First-principles data

compound; space group; case; functional; remark; result
corundum (alumina); -; W substituting for Al (W_Al), net spin 3 μB at charge 0 and 2 μB at charge -1; r2SCAN meta-GGA; "a lower state was found; such values missed their lab check"; luminescence band width at 0 K for capture of a hole by the defect with charge -1 0.69 eV
AlN(10-10) slab with a single H adsorbed on every top-layer N and a single OH on every top-layer Al; -; band of the Al-O stretch of OH bonded to Al (2 modes per cell) at the reacting site after the step O-H* + MoO2Cl2 → O-MoO2Cl* + HCl, 0.9 nm² cell; r2SCAN+rVV10; the product may have lower forms; "harmonic wavenumber of the lowest mode in the band 774 1/cm; highest harmonic frequency in the band 794 1/cm; band position in the harmonic approximation with the electric vector perpendicular to the surface 783 1/cm; IR frequency in the harmonic approximation, with the E-field along the surface 778 1/cm"
a-HfO2 on a-In3GaZn2O8; -; "Ga atom (bonded to 5 O at 1.88 to 2.05 Å; 3.1 Å from the defect's centre; 3.5 Å into the amorphous In3GaZn2O8 from the interface) at an O vacancy with added 2 H (charge +4; 2.1 Å into the amorphous In3GaZn2O8 from the interface) in a stack"; HSE06 ΔSCF; "atoms' shifts narrowly missed their lab check; one small model of the interface; includes a wider rearrangement of the stack; the passivant doesn't stay bonded at the defect"; E_B − ⟨E_B⟩ for Ga 2p (average taken inside the amorphous In3GaZn2O8 without the defect) 0.96 eV
α-AlF3(01-12) at its sixfold site; -; reaction Al* + F* + SiCl4(g) → AlCl* + SiFCl3(g) at a top Al atom (originally bonded to 6 F), 1.92 nm² cell; rev-vdW-DF2//r2SCAN+rVV10; not checked against measurements; reaction energy ΔE for taking up the ligand -0.13 eV
4H-silicon carbide; P63mc; pair made of B substituting for Si and a F interstitial (B_Si–F_i), 4H polytype, charge -1, spin 1/2, on the quasi-cubic site of Si, about C1 symmetry, nucleus: C with 3 Si at 1.80 to 1.83 Å and 1 F at 1.90 Å, with the most spin; r2SCAN on HSE06 geometries; "this charge is never the stable one; in a test radical the isotropic part was over 25% off the all-electron value"; "¹³C Fermi contact term a 120 MHz; b(¹³C) (where A∥ = a + 2b) 59.8 MHz"
a-HfO2 with 6.7 surface OH sites per nm²; -; "band of the Hf-Cl stretch of Cl bonded to Hf (mixed with the antisymmetric Hf-O stretch of OH bonded to two Hf; 2 modes per cell) at the reacting site before the step O-HfCl3* + H2O → O-HfCl2(OH)* + HCl (earlier: HfCl4 binds at O-H and loses Cl as HCl), 1.2 nm² cell"; rev-vdW-DF2; "such values missed their lab check in r2SCAN+rVV10; one small patch, and a learned potential made the glass; less sure, as it couples to atoms that were held"; harmonic band position averaged over modes with intensities as weights 363 1/cm
interstitial O near the interface of amorphous HfO2 on amorphous In2O3; -; 2.3 Å into the amorphous In2O3 from interface 2, bonded to 1 In + 1 O at charge +2, bonded to 3 In at charge -2; HSE06 hybrid DFT; "one site in one model; the defect moves or rebonds away from this site; its depth differs with its charge"; "total spin magnetisation in charge state -2 0.00 Bohr magnetons; nearest-neighbor distance of the O atom, to In, charge state -2 2.046 Å; IAO-based partial atomic charge on O at total charge -2 -0.85 e"
amorphous indium gallium zinc oxide with an atomic ratio of In:Ga:Zn = 2:1:2; -; "Zn atom (bonded to 4 O; 3.26 Å from the defect) at an O vacancy holding one H (charge +1; as H on metal; the missing O was bonded to 1 Ga and 3 Zn; nearest metals Zn at 2.0 Å, Zn at 2.2 Å, Ga at 2.3 Å, Zn at 2.7 Å and Zn at 3.3 Å)"; LAK on r2SCAN geometries; "such values missed their lab check; a learned potential made the glass"; C_Q(⁶⁷Zn) -14.4 MHz
the aqueous cleavage of the Ge-Ge bond of Ge(GeH3)(OH)2-GeH3 (a cluster model of germanium) by F⁻; -; 6 further explicit waters, etchant at 1 mol/L, an alternative to the lowest path found, direct path with no adduct; ωB97M-V/SMD//B3LYP-D4; "this method missed its lab check; ωB97M-V's barriers for Ge and SiGe are far above those from measured etch rates"; overall free-energy barrier ΔG‡ (25 °C, largest climb from the reactants or any earlier minimum) 105.7 kJ/mol
amorphous ternary oxide containing indium and gallium in a mole ratio of 1 to 1; -; "O atom (bonded to 3 Ga; 3.20 Å from the defect) at interstitial H (charge +1; as a hydroxyl; nearest metals Ga at 2.4 Å, Ga at 2.7 Å, In at 2.8 Å, In at 2.8 Å and In at 2.8 Å)"; r2SCAN meta-GGA; "not checked against measurements; a learned potential made the glass; without the cell's charged background, about 0.2 eV higher per unit of positive charge; with the core hole its sign may differ"; "initial-state ΔBE(O 1s) vs. the O mean in the defect-free film 0.39 eV; initial-state O 1s core-level shift (CLS) from the same atom's binding energy in the pristine structure -0.01 eV"
amorphous indium gallium zinc oxide with an atomic ratio of In:Ga:Zn = 2:1:3; -; "O atom (bonded to 3 In and 1 Zn; 3.55 Å from the defect) at an O vacancy with one H 2.2 Å away (charge -1; as H on metal; the missing O was bonded to 1 Ga and 2 Zn; the metals nearest to the vacant site are In at 1.6 Å, In at 1.8 Å, Ga at 2.5 Å, Zn at 2.6 Å and Zn at 3.2 Å)"; r2SCAN meta-GGA; "such values missed their lab check; a learned potential made the glass; the structure isn't a minimum in HSE06; metals trap two of the electrons, and in HSE06 such forms are almost never as stable as charge +1; includes a lasting rearrangement of the glass"; "nuclear quadrupole coupling constant C_Q of ¹⁷O 1.86 MHz; electric-field-gradient (EFG) asymmetry η 0.41"
aqueous [Au(NO3)2(H2O)2]⁺; -; "square planar, singlet, ligand bound by 2 O; ligand, in any protonation state: nitrate"; B3LYP-D4/C-PCM with no outer waters; -; "interatomic distance from Au to the ligand's O donor atom 1.989 Å; Au–O(water) bond distance 2.046 Å"
the reaction N2H4* → 2 NH2* on Ir(111) precovered with 1.9 (Cp) per nm²; -; 1.61 nm² cell; harmonic transition-state theory on optB88-vdW//rev-vdW-DF2; "the same calculation in rev-vdW-DF2 missed its lab check on clean surfaces' barriers; the layer has a lower arrangement that the search missed"; "lg(k_fwd/s⁻¹) at 200 °C 8.5; lg(k_fwd/s⁻¹) at 300 °C 9.1; lg(k_fwd/s⁻¹) at 400 °C 9.6"
amorphous ternary oxide containing indium and gallium in a mole ratio of 2 to 1; -; "O atom (bonded to 2 In and 1 Ga; to 3 In and 1 Ga without the defect; 3.60 Å from the defect) at interstitial H (charge -1; as a hydroxyl; nearest metals In at 2.5 Å, Ga at 2.6 Å, In at 2.6 Å, In at 2.7 Å and In at 3.3 Å)"; r2SCAN meta-GGA; "not checked against measurements; a learned potential made the glass; metals trap two of the electrons, and in HSE06 such forms are almost never as stable as charge +1; without the cell's charged background, about 0.2 eV higher per unit of positive charge; with the core hole its sign may differ"; "initial-state ΔBE(O 1s) vs. the O mean in the defect-free film 0.18 eV; initial-state O 1s core-level shift (CLS) from the same atom's binding energy in the pristine structure -0.31 eV"
H2O* + Cl* → HCl* + OH* over Al/Cu-terminated η2-CuAl(001), axes labelled so that b < c < a; -; -; rev-vdW-DF2; "this method missed its lab check; a lower minimum lies just before the saddle"; E_TS − E_IS, with the reactants adsorbed separately as the initial state 1.01 eV
a-InGaZnO4 (cooling rate 270 K/ps); -; "O atom (of a hydroxyl; neighbours In at 2.10 Å (which has 5 O), Zn at 2.14 Å (4 O), Zn at 2.23 Å (4 O); H at 0.975 Å; 0.97 Å from the defect) at interstitial H (charge +1; as a hydroxyl; nearest metals Zn at 2.3 Å, Zn at 2.6 Å, In at 2.7 Å, Ga at 2.7 Å and Zn at 2.7 Å), 1 eV broadening, energy scale calibrated to ZnO's measured peak"; r2SCAN with half a core hole; "such values missed their lab check; a learned potential made the glass"; "X-ray absorption onset E_onset at the O K edge (0.25 Mb criterion) 533.07 eV; O K-edge absorption centroid position in the 528–548 eV window 539.79 eV; energy position of peak 1 of 3 in the O K-edge X-ray absorption near-edge structure 536.5 eV; O K-edge absorption peak energy (2nd of 3 peaks) 539.0 eV; O K-edge absorption peak energy (3rd of 3 peaks) 540.8 eV"